Calculations on B4La2O9 (P-1, no. 2) (at 600 K) with r2SCAN yield a κph of 3.1 W m-1 K-1, an isotopically pure κph of 3.1 W m-1 K-1, a lattice thermal conductivity κL for 100 nm grains of 2.4 W m-1 K-1, a phonon thermal diffusivity Dph of 0.92 mm²/s, a CV of 3.34 MJ/(m³ K) and a heat-capacity-weighted phonon–phonon linewidth in per cent of frequency of 2.7.

With r2SCAN, we obtain for Co7Ge6Ti4 (Im-3m, no. 229) a mean linear expansion coefficient α at 1000 K of 11.0 ppm/°C and a mean linear expansion coefficient α at 1300 K of 11.0 ppm/°C.

Calculations on O8Pb2Ti3 (C2/m, no. 12) with r2SCAN+rVV10 yield a frequency of the highest phonon mode of 713 cm-1, a highest zone-centre LO frequency of 713 cm-1, a DOS-weighted average phonon frequency ωav of 332 cm-1, a Debye temperature from the mean lattice vibrational frequency of 637 K, a maximum phonon gap of 0 cm-1 and a zero-point energy of 61.7 meV atom⁻¹.

Calculations on AgBiIn4S8 (R3m) with r2SCAN yield a frequency of the highest phonon mode of 342 cm-1, a DOS-weighted average phonon frequency ωav of 175 cm-1, a Debye temperature from the mean lattice vibrational frequency of 336 K, a maximum phonon gap of 0 cm-1, a zero-point energy of 32.6 meV atom⁻¹ and a gravimetric heat capacity at constant volume (298 K) of 0.314 kJ/(kg K).

With r2SCAN+rVV10, we obtain for PtSe2F (P-1) (at 300 K) a third-order force as a percentage of the second-order force for classical thermal displacements of 16, a percentage contribution of four-phonon processes to the scattering of heat-carrying phonons of 16 and a coherence contribution to lattice thermal conductivity in percent of 3.

Calculations on electrons in Be(H2PO2)2 (P41212) with r2SCAN + spin-orbit coupling yield an absolute Seebeck coefficient S(T = 600 K) at doping level N = 1e+18 cm⁻³ of -774 uV/K, an absolute Seebeck coefficient S(T = 600 K) at doping level N = 1e+19 cm⁻³ of -575 uV/K, an absolute Seebeck coefficient S(T = 600 K) at doping level N = 1e+20 cm⁻³ of -378 uV/K and an absolute Seebeck coefficient S(T = 600 K) at doping level N = 1e+21 cm⁻³ of -184 uV/K.

Calculations on electron carriers in CdK2N12 (C2/m, no. 12) with r2SCAN + spin-orbit coupling yield an absolute Seebeck coefficient S(T = 600 K) at doping level N = 1e+18 cm⁻³ of -746 uV/K, an absolute Seebeck coefficient S(T = 600 K) at doping level N = 1e+19 cm⁻³ of -548 uV/K, an absolute Seebeck coefficient S(T = 600 K) at doping level N = 1e+20 cm⁻³ of -349 uV/K and an absolute Seebeck coefficient S(T = 600 K) at doping level N = 1e+21 cm⁻³ of -143 uV/K.

Calculations on Sr2ZnSbN (P21/m) with r2SCAN yield an isotropic average of the static dielectric tensor of 16.6, an average polar optical phonon (POP) energy of 33 meV and a mean energy of the phonon modes ⟨Eph⟩ of 22 meV.